Calculated properties

GGA-PBEsol predicts that the band of the Si-H stretch of SiH bonded to three Si (one mode per cell) at the reacting site before the step Si-H* + SiMe3(NMe2) → Si-SiMe3* + HNMe2 on Si(100)-(2×1), with one H on each dimer atom (1.2 nm² cell) (remark: not checked against measurements; rough, from few k-points) has a per-cell infrared absorption intensity summed over x and y in the surface plane of 19 km/mol.
rev-vdW-DF2 gives the band of the symmetric Si-C stretch of CH3 bonded to Si (mixed with the motion of the slab's own bonds; one mode per cell) at the reacting site after the step O-H* + SiMe3(NMe2) → O-SiMe2(NMe2)* + CH4 on amorphous SiO2 with 4.1 OH per nm² (1.5 nm² cell) (remark: not checked against measurements; one small patch, and a learned potential made the glass; the product may have lower forms; less sure, as it couples to atoms that were held) an infrared band strength per cell for out-of-plane polarisation of 10 km/mol.